DFT results

formula & symmetry & case & method & remark & result \\
\hline
half-Heusler ZrIrAs & - & - & PBE0 & - & computed band gap 1.75 eV \\
Mg4Pb2Se5S & C2/m, monoclinic & - & PBE0+SOC & - & volume 22.8 Å³ per atom \\
Sr2NbO4 & I4/mmm, tetragonal & at a pressure of 5 GPa & r²SCAN+D3(BJ) & - & density of states within about 0.2 eV of the Fermi level 0.390 states/eV per atom \\
HfPt3B & Pm-3m & on the lattice of HfRh3B & DFT-PBEsol & without LO-TO splitting & highest zone-center phonon 637 cm⁻¹ \\